Simulation summary

Formula	Symmetry	Case	Functional	Remark	ω_max(Γ) [cm^-1]
Sn2Si7C	R3m, No. 160	under biaxial strain of -0.75% in the (0001) plane	r2SCAN	without LO-TO splitting	723
ZrTe	P-6m2	-0.75% uniaxial strain along [11-20]	HSE06	without LO-TO splitting	213